Relaxed structures from a DFT study of N on O's site near the interface of Al2O3 on Al0.25Ga0.75N(0001)

They can include metastable forms and reference structures, such as a clean host or a free molecule. Learned potentials proposed many of the starting structures, and made any amorphous part.

A periodic cell (Al71Ga56H4N76O78, charge +1), relaxed in r2SCAN:
285
Lattice="11.4785 0 0 -0.4415 11.47 0 -0.3357 -0.4538 23.5157" pbc="T T T"
N 5.635 3.179 0.044
N 3.605 0.881 0.105
N 8.791 2.37 0.135
N 2.58 3.97 0.12
N 11.013 4.761 0.082
N 7.896 5.488 0.056
N 4.745 6.299 0.184
N 6.943 8.592 0.158
N 3.952 9.34 0.201
N 0.836 10.023 0.226
N 6.596 0.157 0.313
N 1.769 7.05 0.257
N 10.079 7.816 0.308
N 9.165 10.905 0.337
Ga 10.551 2.968 0.645
Ga 7.416 3.719 0.692
Al 5.265 1.456 0.769
Ga 2.266 2.151 0.758
Ga 4.368 4.473 0.765
Ga 1.274 5.225 0.804
Ga 9.618 5.975 0.8
Ga 6.576 6.758 0.763
Al 3.515 7.575 0.822
Al 5.686 9.83 0.836
Ga 2.611 10.612 0.826
Al 8.337 0.697 0.888
Ga 0.382 8.285 0.892
Ga 8.699 9.067 0.889
Ga 11.002 11.302 0.872
N 10.586 2.922 2.615
N 5.218 1.389 2.691
N 2.191 2.156 2.712
N 7.443 3.71 2.675
N 4.353 4.48 2.718
N 1.278 5.285 2.748
N 9.649 5.985 2.748
N 6.553 6.784 2.717
N 3.421 7.552 2.712
N 5.681 9.879 2.726
N 8.273 0.663 2.758
N 0.417 8.272 2.819
N 8.752 9.068 2.804
N 2.589 10.658 2.76
N 10.974 11.358 2.787
Al 6.535 0.166 3.345
Ga 8.784 2.455 3.327
Ga 5.679 3.189 3.328
Ga 2.587 3.965 3.349
Ga 4.78 6.278 3.344
Al 3.486 0.923 3.356
Ga 0.408 1.679 3.368
Ga 10.989 4.715 3.352
Ga 7.863 5.491 3.35
Al 1.715 7.024 3.384
Ga 10.09 7.78 3.39
Ga 6.974 8.565 3.396
Ga 3.903 9.344 3.362
Ga 0.838 10.087 3.41
Ga 9.184 10.866 3.403
N 6.539 0.163 5.239
N 3.427 0.887 5.263
N 0.333 1.712 5.313
N 8.811 2.466 5.287
N 5.667 3.207 5.278
N 2.566 3.964 5.295
N 10.945 4.683 5.314
N 7.827 5.534 5.3
N 4.812 6.304 5.3
N 1.687 7.017 5.276
N 10.048 7.82 5.332
N 7.003 8.547 5.345
N 3.86 9.369 5.304
N 0.845 10.108 5.348
N 9.187 10.82 5.347
Ga 8.302 0.67 5.916
Ga 5.199 1.421 5.904
Al 10.521 2.945 5.946
Ga 7.438 3.723 5.911
Ga 4.34 4.499 5.893
Ga 1.237 5.238 5.947
Ga 9.622 6.006 5.911
Al 6.543 6.794 5.908
Ga 3.447 7.564 5.926
Ga 0.363 8.307 5.936
Al 8.745 9.067 5.931
Ga 5.651 9.854 5.919
Al 2.571 10.618 5.926
Ga -0.073 -0.097 5.956
Ga 2.119 2.182 5.95
N 4.273 4.49 7.832
N 6.532 6.798 7.796
N 8.75 9.082 7.822
N 2.577 10.596 7.821
N -0.052 -0.06 7.908
N 8.288 0.7 7.87
N 5.17 1.441 7.851
N 2.065 2.221 7.924
N 10.497 2.896 7.853
N 7.442 3.694 7.864
N 1.25 5.214 7.92
N 9.619 6.001 7.851
N 3.436 7.611 7.876
N 0.35 8.302 7.881
N 5.588 9.865 7.862
Ga 5.629 3.232 8.441
Ga 4.76 6.289 8.428
Ga 6.96 8.608 8.446
Ga 6.506 0.182 8.498
Ga 3.406 0.911 8.501
Al 0.331 1.68 8.53
Al 8.745 2.44 8.457
Al 2.574 3.966 8.478
Ga 10.903 4.713 8.5
Ga 7.842 5.518 8.468
Ga 1.679 7.041 8.508
Ga 10.058 7.782 8.501
Al 3.86 9.368 8.475
Ga 0.814 10.084 8.521
Ga 9.195 10.873 8.478
N 8.751 2.459 10.341
N 5.584 3.274 10.382
N 2.636 3.981 10.392
N 7.796 5.538 10.419
N 4.75 6.272 10.353
N 10.048 7.756 10.446
N 6.917 8.692 10.381
N 3.844 9.407 10.373
N 9.201 10.874 10.415
N 6.45 0.197 10.458
N 3.37 0.882 10.469
N 0.29 1.68 10.479
N 10.852 4.695 10.468
N 1.676 7.02 10.485
N 0.846 10.041 10.479
Ga 7.387 3.716 10.913
Ga 1.208 5.193 10.888
Ga 5.123 1.509 11.025
Ga 2.083 2.214 11.024
Al 10.432 2.926 11.018
Al 4.36 4.558 11.007
Ga 6.485 6.864 10.97
Ga 3.475 7.595 10.979
Ga 8.73 9.104 10.979
Al 5.577 9.908 11.006
Ga -0.078 -0.195 11.141
Ga 8.272 0.668 11.053
Ga 0.324 8.261 11.136
Al 2.539 10.597 11.103
Ga 9.519 6.016 11.183
H 8.312 0.627 12.58
O 1.079 4.965 12.723
O 6.525 7.349 12.741
O 5.279 9.932 12.748
O 10.372 2.98 12.845
O 7.298 3.39 12.751
O 4.673 4.753 12.793
O 3.809 7.494 12.798
O 9.002 8.962 12.803
O 4.735 2.011 12.853
O 1.891 2.394 12.949
O -0.287 10.678 12.925
O 2.543 10.811 12.902
O 8.951 6.133 13.014
O 0.193 7.876 13.03
Al 5.661 3.391 13.643
Al 0.524 3.459 13.571
Al 8.085 7.668 13.56
Al 8.727 2.903 13.736
Al 5.258 8.319 13.714
Al 3.94 6.054 13.821
Al 0.802 6.375 13.762
Al 10.506 9.199 13.906
Al 4.109 10.769 13.852
Al 3.317 2.13 13.979
Al 1.064 11.168 14.131
O 8.588 1.312 14.549
O -0.414 5.558 14.686
O 2.353 6.138 14.672
O 0.304 0.896 14.823
Al 9.286 5.764 14.809
O 6.884 8.588 14.768
O 5.477 0.428 14.865
O 4.112 3.457 14.908
O 4.18 9.346 14.894
O 3.036 0.687 15.011
O 9.003 4 15.043
O 5.031 6.804 14.952
O 9.46 7.665 15.008
Al 10.064 0.475 15.133
O 6.655 2.948 15.105
O 0.66 9.674 15.088
O 9.407 10.224 15.061
O 0.777 3.434 15.307
Al 6.991 1.121 15.441
O 7.462 5.884 15.573
Al 7.955 9.57 15.824
Al 6.432 7.271 16.04
Al 7.476 4.163 16.194
Al 0.432 1.975 16.334
Al -0.165 4.797 16.316
Al 4.449 0.783 16.404
Al 2.324 6.317 16.445
O 7.244 11.051 16.411
O 10.211 1.324 16.648
Al 4.327 3.822 16.642
Al 3.954 9.06 16.577
O 2.465 8.079 16.689
Al 0.906 9.029 16.686
O 9.7 5.724 16.816
Al 9.521 7.503 16.947
O 0.743 6.095 17.047
O 7.883 8.239 17.024
O 6.124 1.37 17.066
O 3.805 2.25 17.313
O 5.909 4.413 17.263
O 3.271 5.113 17.326
O 5.219 7.984 17.272
O 10.712 8.814 17.277
O 3.886 10.697 17.383
O 1.388 1.149 17.508
O -0.221 3.407 17.491
O 8.48 3.7 17.669
Al 7.166 0.338 17.942
Al 9.624 2.384 17.91
O 1.498 9.752 18.241
Al 9.066 5.251 18.547
Al 1.513 -0.066 18.645
O 8.53 1.106 18.668
O 9.644 7.077 18.853
Al 5.014 7.626 19.001
Al 10.334 9.22 18.992
Al 3.441 2.302 19.055
Al 5.925 4.581 19.065
O 5.904 10.736 19.105
O 2.142 3.55 19.203
Al 2.927 5.245 19.247
O 8.773 10.073 19.206
Al 0.303 3.38 19.271
O 4.661 5.934 19.343
Al 4.058 10.617 19.277
O 10.66 2.013 19.409
O 3.68 8.793 19.383
O 3.057 0.503 19.535
O 10.652 4.818 19.453
O 1.755 6.599 19.45
Al 1.846 8.436 19.534
O -0.439 10.922 19.477
Al 9.906 0.391 19.579
O 4.912 3.191 19.616
O 7.546 5.13 19.593
Al -0.188 6.541 19.613
Al 7.159 9.624 19.677
O 6.485 8.051 19.801
O 0.08 8.306 19.836
O 6.752 1.977 21.246
O 0.571 3.529 21.175
O 3.064 5.028 21.175
O 3.953 10.707 21.202
O 9.33 0.538 21.284
O 1.891 9.122 21.275
H 0.393 0.871 21.37
O 3.45 2.242 21.381
O 10.826 6.261 21.416
Al 5.316 2.888 21.508
O 8.964 3.76 21.455
O 5.827 4.716 21.46
Al 7.627 5.068 21.516
O 7.278 9.693 21.459
O 8.036 6.872 21.593
O 4.764 7.625 21.566
O 10.061 9.216 21.64
Al 3.122 0.497 21.733
Al 10.622 4.457 21.679
Al 6.628 8.021 21.731
Al 8.375 2.035 21.759
Al 2.24 3.571 21.763
Al 4.478 5.847 21.828
Al 3.614 9.043 21.844
Al 0.325 9.795 21.904
Al 9.67 7.447 21.992
Al 8.764 10.416 22.038
N 0.908 0.342 22.068
H 6.273 -0.278 22.803
H 1.343 6.606 22.755
N 0.349 0.935 23.438

A periodic cell (Al71Ga56H4N76O78, net moment 1 μB), relaxed in r2SCAN:
285
Lattice="11.4785 0 0 -0.4415 11.47 0 -0.3357 -0.4538 23.5157" pbc="T T T"
N 5.58 3.181 0.048
N 3.5 0.901 0.051
N 2.526 4.002 0.122
N 10.945 4.792 0.111
N 7.839 5.493 0.068
N 0.787 10.073 0.085
N 0.355 1.679 0.202
N 8.721 2.397 0.151
N 4.703 6.294 0.204
N 6.91 8.594 0.186
N 6.531 0.167 0.322
N 1.726 7.08 0.28
N 10.029 7.835 0.333
N 3.935 9.334 0.251
N 9.106 10.92 0.329
Al 5.179 1.467 0.748
Ga 2.178 2.186 0.735
Ga 7.347 3.72 0.69
Ga 10.471 3.005 0.751
Ga 4.32 4.466 0.768
Ga 1.214 5.252 0.806
Ga 9.564 5.992 0.813
Ga 6.533 6.762 0.78
Al 3.477 7.577 0.845
Ga 2.553 10.627 0.762
Ga 10.947 11.334 0.81
Al 8.279 0.719 0.883
Ga 0.341 8.341 0.867
Ga 8.657 9.09 0.901
Al 5.655 9.839 0.859
N 5.168 1.395 2.685
N 2.145 2.171 2.706
N 10.508 2.969 2.705
N 7.392 3.726 2.69
N 4.308 4.491 2.728
N 6.515 6.798 2.736
N 3.388 7.561 2.733
N 5.651 9.893 2.746
N 2.542 10.67 2.724
N 8.233 0.683 2.761
N 1.231 5.303 2.759
N 9.604 6.01 2.767
N 0.383 8.302 2.804
N 8.715 9.09 2.817
N 10.94 11.371 2.753
Al 6.497 0.183 3.344
Al 3.436 0.932 3.338
Ga 5.633 3.196 3.324
Ga 2.541 3.977 3.346
Ga 3.86 9.365 3.348
Ga 0.357 1.698 3.356
Ga 8.728 2.475 3.355
Ga 10.943 4.745 3.382
Ga 7.824 5.501 3.359
Ga 4.744 6.285 3.351
Al 1.675 7.043 3.378
Ga 10.057 7.804 3.385
Ga 6.942 8.579 3.404
Ga 0.8 10.114 3.397
Ga 9.155 10.89 3.394
N 6.516 0.177 5.243
N 3.399 0.896 5.255
N 0.306 1.721 5.314
N 8.779 2.475 5.314
N 5.64 3.214 5.282
N 2.538 3.976 5.298
N 10.922 4.704 5.341
N 7.805 5.543 5.312
N 4.789 6.315 5.309
N 1.659 7.034 5.275
N 10.027 7.837 5.335
N 3.833 9.387 5.299
N 0.82 10.125 5.343
N 9.166 10.837 5.346
N 6.982 8.561 5.355
Ga 8.28 0.679 5.925
Ga 5.17 1.429 5.901
Ga 2.093 2.19 5.944
Al 10.499 2.956 5.948
Ga 7.411 3.732 5.917
Ga 4.314 4.507 5.889
Ga 9.6 6.024 5.92
Al 6.524 6.805 5.908
Ga 3.423 7.58 5.914
Ga 0.341 8.325 5.935
Al 8.728 9.084 5.93
Ga 5.627 9.867 5.914
Al 2.545 10.631 5.924
Ga 11.383 -0.083 5.96
Ga 1.217 5.253 5.95
N 4.267 4.495 7.83
N 6.53 6.807 7.795
N 8.749 9.097 7.825
N 2.564 10.606 7.824
N -0.062 -0.052 7.918
N 8.282 0.705 7.884
N 5.157 1.445 7.851
N 2.055 2.227 7.922
N 10.495 2.903 7.858
N 7.437 3.698 7.87
N 1.248 5.225 7.926
N 9.614 6.011 7.862
N 3.429 7.623 7.866
N 0.344 8.315 7.884
N 5.581 9.874 7.862
Ga 5.626 3.235 8.436
Ga 4.755 6.299 8.41
Ga 6.959 8.617 8.439
Ga 6.499 0.192 8.499
Ga 3.393 0.921 8.509
Al 0.328 1.688 8.54
Al 8.746 2.447 8.462
Al 2.57 3.969 8.476
Ga 10.903 4.719 8.503
Ga 7.837 5.523 8.466
Ga 1.676 7.053 8.504
Ga 10.054 7.792 8.504
Al 3.852 9.378 8.47
Ga 0.805 10.094 8.533
Ga 9.191 10.883 8.498
N 8.775 2.465 10.346
N 4.765 6.28 10.328
N 5.602 3.27 10.372
N 2.652 3.98 10.386
N 7.809 5.535 10.414
N 6.935 8.696 10.373
N 3.852 9.415 10.366
N 9.211 10.882 10.444
N 6.458 0.205 10.461
N 3.366 0.89 10.479
N 0.301 1.682 10.489
N 10.874 4.696 10.475
N 1.69 7.03 10.477
N 10.058 7.759 10.451
N 0.848 10.045 10.498
Ga 7.404 3.714 10.913
Ga 1.234 5.2 10.883
Ga 5.122 1.515 11.028
Al 10.457 2.929 11.04
Al 4.382 4.563 10.978
Ga 6.5 6.863 10.956
Ga 3.492 7.597 10.971
Ga 8.743 9.106 10.998
Al 5.593 9.906 10.985
Ga 8.277 0.682 11.062
Ga 2.082 2.23 11.061
Ga 0.336 8.258 11.139
Al 2.55 10.599 11.109
Ga -0.064 -0.183 11.178
Ga 9.538 6.009 11.169
H 8.308 0.687 12.595
O 7.337 3.364 12.747
O 4.75 4.769 12.735
O 1.166 4.994 12.712
O 6.596 7.336 12.723
O 5.338 9.903 12.725
O 4.732 2.029 12.847
O 3.871 7.473 12.774
O 9.062 8.958 12.82
O 10.407 2.977 12.866
O 2.589 10.785 12.905
O 1.868 2.428 12.981
O 9.002 6.104 13
O 0.23 7.877 13.041
O -0.25 10.727 12.981
Al 5.691 3.395 13.617
Al 8.155 7.641 13.554
Al 8.764 2.849 13.739
Al 0.513 3.569 13.66
Al 5.319 8.285 13.691
Al 3.987 6.024 13.797
Al 0.836 6.376 13.775
Al 4.169 10.733 13.825
Al 10.571 9.193 13.94
Al 3.315 2.179 13.983
Al 1.138 11.162 14.177
O 8.681 1.28 14.613
O -0.364 5.351 14.586
O 2.403 6.17 14.647
O 5.544 0.399 14.811
O 4.134 3.569 14.824
Al 9.334 5.699 14.787
O 6.96 8.558 14.751
O 5.097 6.767 14.917
O 4.24 9.3 14.855
O 3.093 0.702 14.992
O 0.433 0.808 15.042
O 9.024 3.947 15.046
O 9.594 7.598 14.979
O 6.672 2.917 15.085
O 0.745 9.652 15.108
O 9.472 10.194 15.112
Al 10.162 0.448 15.247
Al 7.04 1.09 15.432
O 0.864 3.362 15.392
O 7.524 5.852 15.513
Al 7.999 9.543 15.837
Al 6.505 7.231 16.008
Al 7.498 4.14 16.173
Al 4.508 0.761 16.349
Al -0.115 4.746 16.323
Al 2.354 6.355 16.414
O 7.267 11.011 16.408
Al 0.55 1.938 16.532
Al 4.028 9.032 16.545
Al 4.351 3.886 16.567
O 2.515 8.102 16.722
O 10.303 1.298 16.762
O 9.746 5.684 16.803
Al 0.985 9.104 16.752
O 0.736 6.152 16.87
Al 9.639 7.465 16.9
O 6.148 1.342 17.035
O 7.982 8.17 16.978
O 3.825 2.29 17.107
O 5.929 4.444 17.217
O 5.305 7.95 17.22
O 3.265 5.125 17.287
O 10.802 8.768 17.283
O 3.955 10.661 17.281
O -0.207 3.417 17.544
O 8.482 3.705 17.663
Al 7.158 0.292 17.93
O 1.521 1.337 17.95
Al 9.609 2.39 17.944
O 1.557 9.805 18.335
O 8.483 1.111 18.646
Al 9.074 5.248 18.553
Al 3.284 2.247 18.789
O 9.709 7.1 18.848
Al 5.052 7.593 18.942
Al 10.276 9.225 18.948
Al 1.514 -0.071 19.04
Al 5.885 4.56 19.037
O 5.899 10.708 19.088
O -0.654 10.947 19.096
O 2.108 3.592 19.206
Al 2.916 5.23 19.239
O 8.678 10.014 19.227
Al 4.081 10.589 19.201
Al 0.278 3.366 19.328
O 4.639 5.928 19.303
O 3.73 8.747 19.267
O 3.438 0.551 19.421
O 1.675 6.572 19.353
O 10.556 2.065 19.476
O 4.793 3.204 19.519
O 10.639 4.839 19.497
Al 1.926 8.38 19.513
Al 9.838 0.396 19.555
O 7.521 5.123 19.573
Al -0.197 6.576 19.684
Al 7.098 9.601 19.723
O 6.482 8.01 19.806
O 0.094 8.427 19.94
N 1.579 -0.361 20.996
O 6.709 1.994 21.219
O 0.543 3.521 21.216
O 3.027 5.052 21.172
O 3.96 10.55 21.197
O 9.294 0.523 21.289
O 2.029 8.596 21.337
O 3.421 2.228 21.439
Al 5.228 2.864 21.408
O 5.78 4.684 21.428
O 8.925 3.764 21.47
Al 7.577 5.043 21.51
O 10.805 6.288 21.455
O 7.213 9.679 21.497
Al 3.205 0.423 21.604
O 7.997 6.839 21.605
O 4.802 7.567 21.597
O 9.996 9.176 21.635
Al 10.585 4.461 21.706
Al 0.427 9.465 21.655
Al 8.328 2.035 21.769
Al 2.233 3.564 21.755
Al 6.606 7.993 21.755
Al 4.453 5.819 21.851
Al 3.652 8.934 21.901
Al 9.606 7.443 22.022
Al 8.731 10.389 22.025
H 0.007 1.213 22.696
H 6.221 -0.298 22.811
H 1.351 6.645 22.775

A periodic cell (Al71Ga56H4N76O78, charge -1), relaxed in r2SCAN:
285
Lattice="11.4785 0 0 -0.4415 11.47 0 -0.3357 -0.4538 23.5157" pbc="T T T"
N 3.505 0.904 0.07
N 5.585 3.183 0.057
N 2.529 4.005 0.136
N 10.949 4.791 0.138
N 7.842 5.493 0.076
N 0.793 10.07 0.1
N 0.356 1.676 0.23
N 8.722 2.397 0.162
N 4.705 6.292 0.218
N 6.914 8.593 0.197
N 6.531 0.169 0.337
N 1.727 7.079 0.297
N 10.031 7.833 0.343
N 3.939 9.331 0.263
N 9.108 10.92 0.344
Ga 2.095 2.166 0.712
Ga 10.536 2.939 0.729
Ga 7.361 3.713 0.697
Al 5.176 1.471 0.762
Ga 4.314 4.457 0.778
Ga 1.217 5.247 0.82
Ga 9.571 5.983 0.825
Ga 6.538 6.761 0.787
Ga 2.551 10.632 0.77
Ga 10.97 11.414 0.79
Al 8.287 0.721 0.891
Al 3.477 7.575 0.856
Ga 0.342 8.35 0.878
Ga 8.667 9.101 0.908
Al 5.658 9.84 0.867
N 5.174 1.395 2.699
N 2.164 2.176 2.734
N 10.498 2.98 2.729
N 7.391 3.727 2.701
N 4.312 4.493 2.741
N 6.517 6.798 2.745
N 3.391 7.56 2.745
N 2.547 10.669 2.736
N 8.235 0.683 2.773
N 1.235 5.302 2.775
N 9.605 6.014 2.78
N 0.386 8.298 2.816
N 8.715 9.088 2.828
N 5.654 9.893 2.757
N 10.938 11.354 2.776
Al 6.503 0.184 3.349
Al 3.437 0.937 3.343
Ga 0.36 1.697 3.32
Ga 5.635 3.197 3.329
Ga 8.736 2.478 3.357
Ga 2.543 3.969 3.35
Ga 10.942 4.739 3.384
Ga 7.827 5.5 3.363
Ga 4.746 6.283 3.355
Al 1.676 7.04 3.384
Ga 10.06 7.805 3.389
Ga 6.945 8.579 3.408
Ga 3.861 9.367 3.352
Ga 0.797 10.116 3.4
Ga 9.164 10.891 3.395
N 6.518 0.176 5.251
N 3.406 0.892 5.267
N 0.309 1.72 5.312
N 8.777 2.474 5.326
N 5.642 3.214 5.291
N 2.542 3.979 5.311
N 7.807 5.543 5.321
N 4.793 6.314 5.317
N 1.663 7.034 5.284
N 10.03 7.837 5.343
N 3.838 9.385 5.307
N 10.925 4.707 5.353
N 6.985 8.56 5.363
N 0.826 10.122 5.354
N 9.165 10.835 5.356
Ga 11.387 -0.079 5.95
Ga 8.283 0.679 5.926
Ga 5.172 1.428 5.903
Ga 2.091 2.188 5.934
Al 10.504 2.953 5.94
Ga 7.414 3.731 5.919
Ga 4.316 4.506 5.891
Ga 9.604 6.024 5.921
Al 6.528 6.805 5.91
Ga 3.427 7.58 5.916
Ga 0.344 8.326 5.936
Al 8.731 9.085 5.932
Ga 5.63 9.866 5.916
Al 2.549 10.63 5.926
Ga 1.219 5.253 5.952
N 4.271 4.495 7.835
N 6.533 6.807 7.8
N 8.752 9.095 7.83
N 2.568 10.605 7.829
N -0.058 -0.053 7.918
N 8.284 0.704 7.889
N 5.161 1.444 7.857
N 2.058 2.226 7.923
N 10.498 2.902 7.86
N 7.439 3.699 7.876
N 1.251 5.225 7.933
N 9.616 6.011 7.867
N 3.432 7.623 7.871
N 0.347 8.313 7.888
N 5.584 9.874 7.867
Ga 5.629 3.234 8.436
Ga 4.758 6.299 8.41
Ga 6.962 8.617 8.44
Ga 6.502 0.191 8.501
Ga 3.395 0.921 8.506
Al 0.332 1.686 8.534
Al 8.75 2.446 8.459
Al 2.573 3.966 8.473
Ga 10.906 4.717 8.499
Ga 7.84 5.522 8.466
Ga 1.679 7.053 8.503
Ga 10.057 7.791 8.504
Al 3.856 9.377 8.47
Ga 0.807 10.094 8.529
Ga 9.195 10.883 8.494
N 8.778 2.464 10.345
N 4.768 6.28 10.329
N 5.605 3.268 10.374
N 2.656 3.978 10.384
N 7.812 5.534 10.416
N 6.937 8.696 10.375
N 3.856 9.414 10.368
N 9.214 10.88 10.442
N 6.46 0.204 10.464
N 3.368 0.888 10.48
N 0.304 1.68 10.487
N 10.877 4.695 10.474
N 1.694 7.03 10.479
N 10.062 7.757 10.452
N 0.852 10.044 10.497
Ga 7.406 3.713 10.911
Ga 1.237 5.2 10.877
Ga 5.123 1.513 11.027
Al 10.46 2.928 11.036
Al 4.386 4.562 10.975
Ga 6.503 6.862 10.956
Ga 3.496 7.597 10.97
Ga 8.747 9.105 10.996
Al 5.596 9.907 10.987
Ga 8.281 0.681 11.059
Ga 2.085 2.229 11.058
Ga 0.34 8.257 11.139
Al 2.553 10.598 11.107
Ga -0.06 -0.186 11.175
Ga 9.541 6.007 11.168
H 8.317 0.683 12.592
O 7.338 3.358 12.744
O 4.758 4.769 12.731
O 1.174 4.993 12.707
O 6.599 7.335 12.723
O 5.34 9.906 12.727
O 4.733 2.027 12.847
O 3.878 7.474 12.772
O 9.064 8.955 12.818
O 10.41 2.972 12.861
O 2.59 10.78 12.903
O 1.872 2.429 12.976
O 9.003 6.1 12.998
O 0.234 7.872 13.04
O -0.247 10.718 12.976
Al 5.693 3.392 13.617
Al 8.158 7.638 13.554
Al 8.766 2.843 13.732
Al 0.515 3.572 13.655
Al 5.323 8.289 13.692
Al 3.996 6.024 13.793
Al 0.841 6.371 13.775
Al 4.168 10.736 13.83
Al 10.573 9.187 13.941
Al 3.315 2.18 13.985
Al 1.14 11.156 14.172
O 8.68 1.275 14.604
O -0.363 5.335 14.57
O 2.411 6.169 14.637
O 6.963 8.559 14.747
O 5.548 0.4 14.812
O 4.137 3.574 14.818
Al 9.337 5.695 14.787
O 5.101 6.768 14.916
O 4.243 9.301 14.855
O 3.1 0.697 14.985
O 0.435 0.809 15.024
O 9.021 3.943 15.037
O 9.601 7.598 14.97
O 6.671 2.914 15.085
O 0.748 9.649 15.103
O 9.476 10.194 15.106
Al 10.165 0.449 15.238
Al 7.045 1.087 15.435
O 0.88 3.362 15.381
O 7.524 5.851 15.502
Al 8.005 9.54 15.835
Al 6.51 7.231 16.009
Al 7.5 4.139 16.17
Al -0.107 4.747 16.316
Al 4.517 0.76 16.356
Al 2.363 6.358 16.406
O 7.272 11.008 16.403
Al 0.557 1.94 16.52
Al 4.035 9.031 16.547
Al 4.357 3.891 16.563
O 10.306 1.313 16.739
O 2.523 8.102 16.712
O 9.749 5.682 16.782
O 0.736 6.17 16.829
Al 0.989 9.101 16.751
Al 9.646 7.461 16.899
O 6.161 1.337 17.039
O 7.984 8.16 16.964
O 3.839 2.295 17.098
O 5.936 4.449 17.213
O 5.311 7.95 17.22
O 3.268 5.126 17.275
O 10.802 8.768 17.27
O 3.971 10.657 17.277
O -0.192 3.418 17.53
O 8.488 3.706 17.653
Al 7.175 0.287 17.931
O 1.529 1.324 17.913
Al 9.624 2.394 17.938
O 1.554 9.801 18.328
Al 9.074 5.249 18.545
O 8.502 1.112 18.629
Al 3.31 2.252 18.789
O 9.703 7.101 18.829
Al 5.054 7.599 18.947
Al 10.28 9.231 18.938
Al 1.496 -0.056 19.022
Al 5.89 4.567 19.039
O 5.913 10.711 19.093
O -0.662 10.95 19.064
O 2.116 3.584 19.183
Al 2.922 5.22 19.246
O 8.678 10.004 19.21
Al 4.098 10.599 19.206
Al 0.282 3.388 19.33
O 4.64 5.931 19.29
O 1.669 6.552 19.335
O 3.726 8.75 19.262
O 3.471 0.566 19.39
O 10.639 4.853 19.448
O 10.572 2.073 19.466
O 4.8 3.214 19.517
Al 1.92 8.352 19.512
Al 9.848 0.405 19.563
O 7.526 5.124 19.569
Al -0.211 6.571 19.685
Al 7.109 9.605 19.741
O 6.482 8.017 19.811
O 0.092 8.419 19.93
H 1.942 10.418 20.668
N 1.644 -0.405 20.958
O 6.722 2.022 21.219
O 0.557 3.591 21.193
O 3.039 5.044 21.171
O 3.967 10.543 21.207
O 9.252 0.515 21.265
O 2.032 8.53 21.349
O 3.428 2.237 21.442
Al 5.234 2.872 21.424
O 5.785 4.693 21.43
O 10.787 6.279 21.449
O 8.937 3.77 21.475
Al 7.586 5.04 21.518
O 7.232 9.671 21.509
O 7.998 6.838 21.609
O 4.81 7.56 21.602
O 10.002 9.178 21.641
Al 3.2 0.446 21.657
Al 0.417 9.479 21.69
Al 8.341 2.034 21.787
Al 2.228 3.565 21.778
Al 10.592 4.455 21.758
Al 6.611 7.993 21.768
Al 4.455 5.816 21.869
Al 3.651 8.918 21.913
Al 9.605 7.444 22.034
Al 8.745 10.404 22.045
H 6.221 -0.297 22.827
H 1.355 6.65 22.792
